Task: estimate the vdW-DF-cx result for Be2GeSiAs2P2 (P1) (remark: doubtful: it includes the strain energy of another functional's geometry).
Answer: energy of mixing from Be2GeSiP4 and Be2GeSiAs4 in the I-4 structure 3.430 meV/atom